corundum (aluminum(III) oxide), point defect Ru_{Al}, spin magnetic moments of 0 and 1 μB in charge states -1 and -2, respectively
functional: r2SCAN
remark: one charge is never the lowest (negative U); from an extrapolated curve; such barriers missed their lab check, and real ones can be far lower
electron capture barrier Eb (classical, CCD, initial charge state q = -1): 0.36 eV
electron capture barrier from Marcus theory (initial charge state -1): 0.35 eV

zinc monoxide (ZnO), point defect C_{O}, charge +1, spin 3/2, about C3v symmetry, nucleus: C with 4 Zn at 2.14 to 2.17 Å, part of the defect and with the most spin
functional: HSE06
remark: this charge is never the stable one
isotropic ¹³C hyperfine coupling constant: 20.6 MHz
¹³C anisotropic hyperfine parameter b (A∥ = a + 2b): 0.24 MHz
Voronoi spin population of the atom: 2.010 electrons
l = 0 projected spin population in the atom's PAW sphere: 0.046 electrons
PAW-sphere p spin population of the atom: 1.051 electrons